At the RPBE on rescaled r2SCAN geometries level, a free-standing 1.13 nm thick (110) film of MoSi2 [I4/mmm] (5 atomic layers, with 5.6 Cl atoms/nm² adsorbed in an ordered layer on the top face, 300 K, current along [1-10]) (remark: not checked against measurements) shows a ballistic conductance per unit width for a Fermi level shift of -0.2 eV of 4.86 G₀/nm, a ballistic conductance per unit width for a Fermi level shift of -0.1 eV of 4.78 G₀/nm, a ballistic conductance per unit width for a Fermi level shift of +0.1 eV of 5.46 G₀/nm and a ballistic conductance per unit width for a Fermi level shift of +0.2 eV of 5.78 G₀/nm.
At the PBEsol on rescaled r2SCAN geometries level, an unsupported 1.75-nm-thick nanosheet with (0001) faces, made of Si2 Ta1 [P6<sub>2</sub>22, #180] (8-atomic-layer film with current flowing along [10-10] at 300 K) (remark: not checked against measurements) shows a ballistic conductance per unit width for a Fermi level shift of -0.2 eV of 8.76 G₀/nm, a ballistic conductance per unit width for a Fermi level shift of -0.1 eV of 10.0 G₀/nm, a ballistic conductance per unit width for a Fermi level shift of +0.1 eV of 10.0 G₀/nm and a ballistic conductance per unit width for a Fermi level shift of +0.2 eV of 10.2 G₀/nm.
According to RPBE on rescaled r2SCAN geometries, an unsupported 1.3-nm-thick nanosheet with (0001) faces, made of N1 Ta1 [P-6m2, #187] (conduction along [1-100] at 300 K, ordered array of 6.7 nitrogen adatoms per nm² on the upper face of 9 atomic layers ending in tantalum on both sides) (remark: not checked against measurements; a slightly lower magnetic state may exist) has a width-normalised Sharvin conductance G<sub>Sh</sub>/W of 6.93 G₀/nm, a specific ballistic conductance G<sub>b</sub>/A of 0.410 ×10¹⁵ S/m², a conductance per unit cross section relative to bulk in the ballistic limit of 9.91 and a σ/σ<sub>bulk</sub> (same constant τ) of 8.43.
According to PBEsol on rescaled r2SCAN geometries, an unsupported 1.22-nm-thick nanosheet with (100) faces, made of Al1 Pt1 [P2<sub>1</sub>3, #198] (thickness: 10 atomic layers, both terminations: Al/Pt, cut 0.92 Å above the next Al/Pt layer, top-face adsorbate: Cl (ordered, 4.2 atoms/nm²), T: 300 K, current: in-plane <100> axis of lower conductance) (remark: not checked against measurements) has a width-normalised Sharvin conductance G<sub>Sh</sub>/W of 4.06 G₀/nm, a specific ballistic conductance G<sub>b</sub>/A of 0.258 ×10¹⁵ S/m², a conductance per unit cross section relative to bulk in the ballistic limit of 1.24, a σ/σ<sub>bulk</sub> (same constant τ) of 1.07 and a ballistic conductance normalised by that of the bare film for the same transport direction of 0.811.
According to r²SCAN, a free-standing 0.2 nm thick (112) film of Pt2Si [I4/mmm] (1 atomic layer, 300 K, current along [11-1]) (remark: not checked against measurements) has a width-normalised Sharvin conductance G<sub>Sh</sub>/W of 2.70 G₀/nm, a specific ballistic conductance G<sub>b</sub>/A of 1.03 ×10¹⁵ S/m², a conductance per unit cross section relative to bulk in the ballistic limit of 1.28 and a σ/σ<sub>bulk</sub> (same constant τ) of 1.25.
At the r²SCAN level, an unsupported 0.68-nm-thick nanosheet with (111) faces, made of Al1 Sc1 [Pm-3m, #221] (7 atomic layers, Al-terminated on both sides, T = 300 K, transport along [1-21]) (remark: not checked against measurements) shows a width-normalised Sharvin conductance G<sub>Sh</sub>/W of 3.17 G₀/nm, a specific ballistic conductance G<sub>b</sub>/A of 0.361 ×10¹⁵ S/m², a conductance per unit cross section relative to bulk in the ballistic limit of 0.943 and a σ/σ<sub>bulk</sub> (same constant τ) of 0.619.
According to PBEsol on rescaled r2SCAN geometries, an unsupported 1.25-nm-thick nanosheet with (101) faces, made of Ir1 Si1 [Pnma, #62] (18-atomic-layer slab, both surfaces Ir-terminated, unrelaxed spacing of 0.21 Å to the subsurface Si layer, T = 300 K, transport along [010]) (remark: not checked against measurements; functionals differ widely on its moments) has a ballistic conductance per unit width for a Fermi level shift of -0.2 eV of 8.61 G₀/nm, a ballistic conductance per unit width for a Fermi level shift of -0.1 eV of 10.2 G₀/nm, a ballistic conductance per unit width for a Fermi level shift of +0.1 eV of 10.3 G₀/nm and a ballistic conductance per unit width for a Fermi level shift of +0.2 eV of 10.3 G₀/nm.
According to RPBE on rescaled r2SCAN geometries, a free-standing 0.84 nm thick (10-10) film of MoP [P-6m2] (6 atomic layers, unlike faces with the top one P-terminated, with 9.7 O atoms/nm² adsorbed in an ordered layer on the top face, 300 K, current along [1-210]) (remark: not checked against measurements; very sensitive to the Fermi level) has a ballistic conductance per unit width for a Fermi level shift of -0.2 eV of 5.34 G₀/nm, a ballistic conductance per unit width for a Fermi level shift of -0.1 eV of 5.76 G₀/nm, a ballistic conductance per unit width for a Fermi level shift of +0.1 eV of 5.77 G₀/nm and a ballistic conductance per unit width for a Fermi level shift of +0.2 eV of 5.66 G₀/nm.
At the RPBE on rescaled r2SCAN geometries level, an unsupported 0.76-nm-thick nanosheet with (111) faces, made of Co1 Si1 [P2<sub>1</sub>3, #198] (12 atomic layers, inequivalent faces, top face Co-terminated and cut 0.71 Å above the next Si layer, ordered O overlayer of 3 atoms/nm² on the top face, T = 300 K, transport along [10-1]) (remark: not checked against measurements; functionals differ widely on its moments) shows a ballistic conductance per unit width for a Fermi level shift of -0.2 eV of 1.67 G₀/nm, a ballistic conductance per unit width for a Fermi level shift of -0.1 eV of 2.10 G₀/nm, a ballistic conductance per unit width for a Fermi level shift of +0.1 eV of 2.61 G₀/nm and a ballistic conductance per unit width for a Fermi level shift of +0.2 eV of 2.58 G₀/nm.
According to r²SCAN, an unsupported 0.77-nm-thick nanosheet with (0001) faces, made of Al3 Ir1 [P6<sub>3</sub>/mmc, #194] (6 atomic layers thick, Al outermost and Al/Ir second on each side, 1.32 Å apart before relaxation, current in the [11-20] direction at 300 K) (remark: not checked against measurements; magnetic here, unlike the bulk, perhaps spuriously; another spin state competes) has a ballistic conductance per unit width for a Fermi level shift of -0.2 eV of 5.68 G₀/nm, a ballistic conductance per unit width for a Fermi level shift of -0.1 eV of 5.84 G₀/nm, a ballistic conductance per unit width for a Fermi level shift of +0.1 eV of 5.14 G₀/nm and a ballistic conductance per unit width for a Fermi level shift of +0.2 eV of 4.73 G₀/nm.
According to r2SCAN on rescaled PBEsol geometries, a free-standing 0.69 nm thick (100) film of Ni [Fm-3m] (4 atomic layers, 300 K, current along [011]) (remark: not checked against measurements) has a width-normalised Sharvin conductance G<sub>Sh</sub>/W of 14.2 G₀/nm, a specific ballistic conductance G<sub>b</sub>/A of 1.58 ×10¹⁵ S/m², a conductance per unit cross section relative to bulk in the ballistic limit of 0.932, a σ/σ<sub>bulk</sub> (same constant τ) of 0.918 and a majority-spin ballistic conductance fraction G<sub>maj</sub>/(G<sub>maj</sub> + G<sub>min</sub>) of 35 %.
At the PBEsol + non-self-consistent spin-orbit coupling on rescaled r2SCAN geometries level, an unsupported 2.92-nm-thick nanosheet with (110) faces, made of Al2 Pt1 [Fm-3m, #225] (14-atomic-layer film with current flowing along [1-10] at 300 K) (remark: not checked against measurements) shows a width-normalised Sharvin conductance G<sub>Sh</sub>/W of 24.1 G₀/nm, a specific ballistic conductance G<sub>b</sub>/A of 0.639 ×10¹⁵ S/m², a conductance per unit cross section relative to bulk in the ballistic limit of 0.746 and a σ/σ<sub>bulk</sub> (same constant τ) of 0.582.
According to PBEsol + non-self-consistent spin-orbit coupling on rescaled r2SCAN geometries, an unsupported 0.65-nm-thick nanosheet with (0001) faces, made of Os [P6<sub>3</sub>/mmc, #194] (slab of 3 atomic layers, ordered H adlayer (7.7 atoms/nm²) on the top surface, 300 K, transport along [11-20]) (remark: not checked against measurements) has a ballistic conductance per unit width for a Fermi level shift of -0.2 eV of 8.57 G₀/nm, a ballistic conductance per unit width for a Fermi level shift of -0.1 eV of 8.84 G₀/nm, a ballistic conductance per unit width for a Fermi level shift of +0.1 eV of 10.0 G₀/nm and a ballistic conductance per unit width for a Fermi level shift of +0.2 eV of 10.6 G₀/nm.
According to RPBE on rescaled r2SCAN geometries, an unsupported 0.23-nm-thick nanosheet with (100) faces, made of N1 Zr1 [Fm-3m, #225] (1 monolayer, 300 K, transport along [001]) (remark: not checked against measurements; functionals differ widely on its moments) has a width-normalised Sharvin conductance G<sub>Sh</sub>/W of 3.39 G₀/nm, a specific ballistic conductance G<sub>b</sub>/A of 1.14 ×10¹⁵ S/m², a conductance per unit cross section relative to bulk in the ballistic limit of 1.10, a σ/σ<sub>bulk</sub> (same constant τ) of 0.591 and a majority-spin ballistic conductance fraction G<sub>maj</sub>/(G<sub>maj</sub> + G<sub>min</sub>) of 74 %.
At the PBEsol + non-self-consistent spin-orbit coupling on rescaled r2SCAN geometries level, an unsupported 0.71-nm-thick nanosheet with (001) faces, made of Al3 Ru2 [I4/mmm, #139] (5-atomic-layer slab, both surfaces Al-terminated, unrelaxed spacing of 1.26 Å to the subsurface Ru layer, T = 300 K, transport along [110]) (remark: not checked against measurements) shows a ballistic conductance per unit width for a Fermi level shift of -0.2 eV of 5.30 G₀/nm, a ballistic conductance per unit width for a Fermi level shift of -0.1 eV of 4.58 G₀/nm, a ballistic conductance per unit width for a Fermi level shift of +0.1 eV of 3.99 G₀/nm and a ballistic conductance per unit width for a Fermi level shift of +0.2 eV of 3.74 G₀/nm.
At the PBEsol on rescaled r2SCAN geometries level, an unsupported 0.71-nm-thick nanosheet with (111) faces, made of Au [Fm-3m, #225] (slab of 3 atomic layers, ordered H adlayer (6.8 atoms/nm²) on the top surface, 300 K, transport along [1-21]) (remark: not checked against measurements) shows a ballistic conductance per unit width for a Fermi level shift of -0.2 eV of 6.81 G₀/nm, a ballistic conductance per unit width for a Fermi level shift of -0.1 eV of 7.38 G₀/nm, a ballistic conductance per unit width for a Fermi level shift of +0.1 eV of 5.88 G₀/nm and a ballistic conductance per unit width for a Fermi level shift of +0.2 eV of 5.84 G₀/nm.
At the RPBE on rescaled r2SCAN geometries level, an unsupported 0.92-nm-thick nanosheet with (010) faces, made of Ni2 Si1 [Pnma, #62] (5-atomic-layer film with current flowing along [100] at 300 K) (remark: not checked against measurements) shows a ballistic conductance per unit width for a Fermi level shift of -0.2 eV of 5.17 G₀/nm, a ballistic conductance per unit width for a Fermi level shift of -0.1 eV of 4.97 G₀/nm, a ballistic conductance per unit width for a Fermi level shift of +0.1 eV of 9.65 G₀/nm and a ballistic conductance per unit width for a Fermi level shift of +0.2 eV of 9.41 G₀/nm.
At the PBEsol + non-self-consistent spin-orbit coupling on rescaled r2SCAN geometries level, an unsupported 0.8-nm-thick nanosheet with (010) faces, made of Ru2 Si1 [Pnma, #62] (4-atomic-layer film with current flowing along [001] at 300 K) (remark: not checked against measurements) shows a ballistic conductance per unit width for a Fermi level shift of -0.2 eV of 3.03 G₀/nm, a ballistic conductance per unit width for a Fermi level shift of -0.1 eV of 3.24 G₀/nm, a ballistic conductance per unit width for a Fermi level shift of +0.1 eV of 3.96 G₀/nm and a ballistic conductance per unit width for a Fermi level shift of +0.2 eV of 3.60 G₀/nm.
At the r²SCAN level, an unsupported 1.82-nm-thick nanosheet with (111) faces, made of Al1 Os1 [Pm-3m, #221] (21 atomic layers, Al-terminated on both sides, T = 300 K, transport along [10-1]) (remark: not checked against measurements) shows a width-normalised Sharvin conductance G<sub>Sh</sub>/W of 19.0 G₀/nm, a specific ballistic conductance G<sub>b</sub>/A of 0.808 ×10¹⁵ S/m², a conductance per unit cross section relative to bulk in the ballistic limit of 0.595 and a σ/σ<sub>bulk</sub> (same constant τ) of 0.318.
According to RPBE on rescaled r2SCAN geometries, an unsupported 1.05-nm-thick nanosheet with (11-20) faces, made of Al3 Pd2 [P-3m1, #164] (5-atomic-layer film with current flowing along [1-100] at 300 K) (remark: not checked against measurements) has a width-normalised Sharvin conductance G<sub>Sh</sub>/W of 6.55 G₀/nm, a specific ballistic conductance G<sub>b</sub>/A of 0.475 ×10¹⁵ S/m², a conductance per unit cross section relative to bulk in the ballistic limit of 0.848 and a σ/σ<sub>bulk</sub> (same constant τ) of 0.519.
According to PBEsol on rescaled r2SCAN geometries, an unsupported 4.91-nm-thick nanosheet with (110) faces, made of Mo [Im-3m, #229] (22-atomic-layer film with current flowing along [001] at 300 K) (remark: not checked against measurements) has a ballistic conductance per unit width for a Fermi level shift of -0.2 eV of 78.3 G₀/nm, a ballistic conductance per unit width for a Fermi level shift of -0.1 eV of 78.7 G₀/nm, a ballistic conductance per unit width for a Fermi level shift of +0.1 eV of 84.2 G₀/nm and a ballistic conductance per unit width for a Fermi level shift of +0.2 eV of 92.0 G₀/nm.
At the r²SCAN level, a free-standing 2 nm thick (0001) film of Cu2Al3 [P-3m1] (20 atomic layers, both faces Al-terminated and cut 0.95 Å above the next Cu layer, 300 K, current along [11-20]) (remark: not checked against measurements; magnetic here, unlike the bulk, perhaps spuriously; another spin state competes) shows a width-normalised Sharvin conductance G<sub>Sh</sub>/W of 15.1 G₀/nm, a specific ballistic conductance G<sub>b</sub>/A of 0.587 ×10¹⁵ S/m², a conductance per unit cross section relative to bulk in the ballistic limit of 1.07, a σ/σ<sub>bulk</sub> (same constant τ) of 0.903 and a majority-spin ballistic conductance fraction G<sub>maj</sub>/(G<sub>maj</sub> + G<sub>min</sub>) of 54 %.
At the PBEsol level, an unsupported 1.84-nm-thick nanosheet with (110) faces, made of Co [Fm-3m, #225] (15-atomic-layer film with current flowing along [1-10] at 300 K) (remark: not checked against measurements; a lower magnetic state may have been missed) shows a ballistic conductance per unit width for a Fermi level shift of -0.2 eV of 30.4 G₀/nm, a ballistic conductance per unit width for a Fermi level shift of -0.1 eV of 31.2 G₀/nm, a ballistic conductance per unit width for a Fermi level shift of +0.1 eV of 32.4 G₀/nm and a ballistic conductance per unit width for a Fermi level shift of +0.2 eV of 33.0 G₀/nm.
At the r²SCAN level, a free-standing 0.2 nm thick (11-20) film of Ni2Al3 [P-3m1] (1 atomic layer, 300 K, current along [1-100]) (remark: not checked against measurements) shows a ballistic conductance per unit width for a Fermi level shift of -0.2 eV of 2.23 G₀/nm, a ballistic conductance per unit width for a Fermi level shift of -0.1 eV of 2.77 G₀/nm, a ballistic conductance per unit width for a Fermi level shift of +0.1 eV of 3.04 G₀/nm and a ballistic conductance per unit width for a Fermi level shift of +0.2 eV of 2.95 G₀/nm.